{"compound": "monoclinic CoFe₃P₄O₁₆", "space_group": "No. 6", "method": "PBE+U", "largest spin moment on one atom [μB]": 4.330}
{"compound": "monoclinic Mo₃WN₄", "space_group": "No. 10", "system": "+2.4% isotropic strain within the (010) plane", "method": "r2SCAN+D3(BJ)-ATM", "density of states within about 0.2 eV of the Fermi level [states/eV per atom]": 0.488}